- Ta [Im-3m], Os on Ta's site at the 1/2⟨111⟩ 71° mixed dislocation, Burgers vector 1/2⟨111⟩, line along ⟨111⟩, glide plane (110), one defect per 8.5 Å of line: PBEsol nearest-neighbor distance of Os in the bulk 2.78 Å, Löwdin partial charge of Os in bulk material 0.25 e